Computed values

Task: estimate the DFT (r2SCAN) result for InMg₂Sr₃ in #164.
Answer: Sr 4d PDOS at E_F (states/eV/Sr atom) 0.72, In 5s PDOS at E_F (states/eV/In atom) 0.027 and In 5p PDOS at E_F (states/eV/In atom) 0.65

Q: What does DFT (r2SCAN) give for MgPd₁₂Zr₃ in #123?
A: The Zr 4d PDOS at E_F (states/eV/Zr atom) is 0.36 and the Pd 4d PDOS at E_F (states/eV/Pd atom) is 0.13.

Q: What does DFT (r2SCAN) give for Ga₂InPt in #63?
A: The Pt 5d PDOS at E_F (states/eV/Pt atom) is 0.14, the In 5s PDOS at E_F (states/eV/In atom) is 0.078, the In 5p PDOS at E_F (states/eV/In atom) is 0.14, the Ga 4s PDOS at E_F (states/eV/Ga atom) is 0.045 and the Ga 4p PDOS at E_F (states/eV/Ga atom) is 0.24.

Task: estimate the DFT (r2SCAN) result for C₂InNb₄Se in #187.
Answer: Nb 4d PDOS at E_F (states/eV/Nb atom) 0.59, In 5s PDOS at E_F (states/eV/In atom) 0.053, In 5p PDOS at E_F (states/eV/In atom) 0.15, C 2p PDOS at E_F (states/eV/C atom) 0.082 and Se 4p PDOS at E_F (states/eV/Se atom) 0.12

Q: What does DFT (r2SCAN) give for As₃La in #12?
A: The La 5d PDOS at E_F (states/eV/La atom) is 0.36, the La 4f PDOS at E_F (states/eV/La atom) is 0.090, the As 4s PDOS at E_F (states/eV/As atom) is 0.032 and the As 4p PDOS at E_F (states/eV/As atom) is 0.22.

Q: What does DFT (r2SCAN) give for Cu2Cr3TiSe8 in R-3m?
A: The Cu 3d PDOS at E_F (states/eV/Cu atom) is 0.35, the Cr 3d PDOS at E_F (states/eV/Cr atom) is 0.20, the Ti 3d PDOS at E_F (states/eV/Ti atom) is 0.26 and the Se 4p PDOS at E_F (states/eV/Se atom) is 0.33.

Q: What does DFT (r2SCAN) give for AuIrSr₅ in #15?
A: The Sr 4d PDOS at E_F (states/eV/Sr atom) is 0.47, the Ir 5d PDOS at E_F (states/eV/Ir atom) is 0.12 and the Au 5d PDOS at E_F (states/eV/Au atom) is 0.020.

Q: What does DFT (r2SCAN) give for Cu₃La₄Zn in #25?
A: The La 5d PDOS at E_F (states/eV/La atom) is 1.27, the La 4f PDOS at E_F (states/eV/La atom) is 0.12, the Cu 3d PDOS at E_F (states/eV/Cu atom) is 0.093 and the Zn 3d PDOS at E_F (states/eV/Zn atom) is 0.011.